DFT results

Crystal, Symmetry, Case, Theory, Atomic volume [Å³ per atom]
ZnHgI4, "P-4m2, #115", under uniaxial strain of -1.6% in the [100] direction, PBE+D3(BJ), 37.5